First-principles data

Zn₂SiTe₄ [No. 121] was studied in r2SCAN, where its density equals 5.20 g/cm³, its energy above competing phases equals 17 meV/atom and its cohesive energy equals 2.74 eV/atom.
Within r2SCAN, Nb₄₈C₁₆As [No. 1] (nonmagnetic calculation) is found to have a density of 7.84 g/cm³, a cohesive energy of 7.00 eV/atom and a states at Fermi level of 0.492 per eV per atom.
Within r2SCAN+rVV10, Cd24ZnBe7Se32 [P-43m] is found to have a density of 5.49 g/cm³, an energy above competing phases of 34 meV/atom and a cohesive energy of 3.03 eV/atom.
Within r2SCAN, TaFePd₆ [No. 123] is found to have a density of 12.24 g/cm³, an energy above competing phases of 28 meV/atom, a cohesive energy of 4.97 eV/atom and a states at Fermi level of 0.34 per eV per atom.
Fe₈Co₂Ge [No. 12] was studied in r2SCAN, where its density equals 8.26 g/cm³, its energy above competing phases equals 21 meV/atom, its cohesive energy equals 4.70 eV/atom and its states at Fermi level equals 0.54 per eV per atom.
Within r2SCAN+rVV10, ZrNi₃Ge₂ [No. 12] (nonmagnetic calculation) is found to have a density of 8.33 g/cm³, a cohesive energy of 5.37 eV/atom and a states at Fermi level of 0.563 per eV per atom.
Fr₃Sb₂Cl₉ [No. 62] was studied in r2SCAN+rVV10, where its density equals 4.48 g/cm³ and its energy above competing phases equals -34 meV/atom.
ordered AlSb₀.₂₅As₀.₇₅ [No. 215] was studied in r2SCAN+rVV10, where its density equals 3.89 g/cm³, its energy above competing phases equals 30 meV/atom and its cohesive energy equals 3.85 eV/atom.
tetragonal NbRu was studied in r2SCAN, where its density equals 10.21 g/cm³, its energy above competing phases equals 81 meV/atom, its cohesive energy equals 6.57 eV/atom and its states at Fermi level equals 1.12 per eV per atom.
Within r2SCAN+rVV10, ordered InSb₀.₂₅As₀.₇₅ [No. 215] is found to have a density of 5.63 g/cm³, an energy above competing phases of 18 meV/atom and a cohesive energy of 3.12 eV/atom.
Within r2SCAN, Pr2Co2Al [Immm] is found to have a density of 6.75 g/cm³, an energy above competing phases of 99 meV/atom and a states at Fermi level of 0.57 per eV per atom.
Y₃Zr₂N₄ [No. 164] was studied in r2SCAN+D4, where its density equals 6.17 g/cm³, its energy above competing phases equals 47 meV/atom and its states at Fermi level equals 0.22 per eV per atom.
Within r2SCAN+U+rVV10, Na₂Ni₃O₅ [No. 12] is found to have a density of 5.18 g/cm³, an energy above competing phases of 42 meV/atom and a states at Fermi level of 0.20 per eV per atom.
Within r2SCAN, PdCu₂ [No. 164] is found to have a density of 10.11 g/cm³, an energy above competing phases of 64 meV/atom, a cohesive energy of 4.01 eV/atom and a states at Fermi level of 0.40 per eV per atom.
Sc4As3S [Cmmm] was studied in r2SCAN, where its density equals 4.57 g/cm³, its energy above competing phases equals 3 meV/atom, its cohesive energy equals 5.21 eV/atom and its states at Fermi level equals 0.23 per eV per atom.
Within r2SCAN+rVV10, PbNbTe₆ [No. 12] is found to have a density of 7.09 g/cm³, an energy above competing phases of 123 meV/atom, a cohesive energy of 3.35 eV/atom and a states at Fermi level of 0.48 per eV per atom.
Within r2SCAN, Ca₇V₃N₉ [No. 11] is found to have a density of 3.46 g/cm³, an energy above competing phases of 28 meV/atom and a cohesive energy of 5.10 eV/atom.
Within r2SCAN, HfAl₇ [No. 225] is found to have a density of 4.60 g/cm³, an energy above competing phases of 72 meV/atom, a cohesive energy of 4.10 eV/atom and a states at Fermi level of 0.50 per eV per atom.
Within r2SCAN+rVV10, CeBi₂O₄Se [No. 123] is found to have a density of 8.82 g/cm³, an energy above competing phases of 18 meV/atom and a cohesive energy of 5.04 eV/atom.
Within r2SCAN, Co2Ni [Pnma] is found to have a density of 9.19 g/cm³, an energy above competing phases of 22 meV/atom, a cohesive energy of 4.67 eV/atom and a states at Fermi level of 0.83 per eV per atom.
Sn₃Te₂Se [No. 164] was studied in PBEsol, where its density equals 6.51 g/cm³, its energy above competing phases equals 6 meV/atom and its states at Fermi level equals 0.01 per eV per atom.
NdCuSb2 [P4/nmm] was studied in r2SCAN, where its density equals 7.78 g/cm³, its energy above competing phases equals -8 meV/atom and its states at Fermi level equals 0.32 per eV per atom.
LiNi3Ga4 [R-3m] was studied in r2SCAN, where its density equals 7.87 g/cm³, its energy above competing phases equals 58 meV/atom, its cohesive energy equals 3.71 eV/atom and its states at Fermi level equals 0.35 per eV per atom.
ZrNiZn₅ [No. 123] was studied in r2SCAN, where its density equals 7.28 g/cm³, its energy above competing phases equals 40 meV/atom, its cohesive energy equals 2.77 eV/atom and its states at Fermi level equals 0.37 per eV per atom.